DFT results

DFT-r2SCAN run on Zr3SnO8 (space group P1), (1-11) surface finished: surface energy = 1.39 J/m2
strained cells' stresses (r2SCAN) run on monoclinic Zn3SeS2 (space group Cc) finished: longitudinal modulus, as AMSET was given it = 119 GPa
AMSET without the carriers' screening of phonons (r2SCAN's bands fitted to HSE06's, with spin-orbit coupling) run on rhombohedral ordered Hg0.5Zn0.5S (space group R3m) finished: mobility of holes at 600 K by AMSET = 8 cm²/(V s), peak power factor with holes at 600 K by AMSET = 8.6 μW/(cm K²), Seebeck coefficient with 10¹⁹ holes per cm³ at 600 K by AMSET = 446 μV/K, peak figure of merit with holes at 600 K for an assumed lattice = 0.39, mobility of holes at 600 K by AMSET along the second-best axis = 10 cm²/(V s), rate at which polar phonons scatter holes in the pure crystal at 600 K = 273.0 per ps
r2SCAN+rVV10 run on (503) tetragonal La4Co surface (space group I41/amd), nonmagnetic calculation finished: surface energy = 0.94 J/m2
isotropic Eliashberg theory in r2SCAN run on cubic PdSb2 (palladium diantimonide) (space group Pa-3) finished: superconducting temperature by isotropic Eliashberg theory in r2SCAN = 0.0 K; vs lab value: superconducting temperature = 1.25 K
a photodiode's simulation (drift-diffusion, with HSE06's gap and AMSET on r2SCAN's bands) run on monoclinic Dy2O3 (space group C2/m) finished: photodiode bandwidth = 1.08 GHz, bandwidth-efficiency product = 0.36 GHz, saturation current density = 919.1 A/cm², quantum efficiency at 213 nm = 33 %
DFT-HSE06 run on monoclinic Au2SiS3 (space group P21/c) finished: calculated band gap = 2.66 eV
DFT-HSE06 run on tetragonal ordered In0.5Al0.5Te (space group I4/mcm) finished: volume = 30.9 Å³/atom
Eliashberg theory (on r2SCAN's linear response, with PBEsol's spin-orbit correction) run on Hf5N4 (space group R-3m) finished: coherence length without defects in r2SCAN, with any correction for spin-orbit coupling = 22 nm, product of λ and the phonons' mean square energy in r2SCAN, with any correction for spin-orbit coupling = 877 meV², logarithmic mean energy of the phonons that couple = 16.8 meV
DFT-r2SCAN run on monoclinic Ca5Rh2 (space group C2/c) finished: shear modulus = 18 GPa, Young's modulus = 47 GPa
r2SCAN+rVV10 run on Ag2CdSnTe3S (space group Cm) finished: energy of formation = -0.26 eV/atom
DFT-r2SCAN run on (211) L12 LiAu3 surface finished: surface energy = 1.02 J/m2